Calculations on Zn₅MgTe₆ in P-31m with DFT-PBEsol (remark: doubtful: the cell and its end members may not have kept one structure) yield a mixing energy relative to MgTe and ZnTe in the P63/mmc structure of 16.61 meV/atom.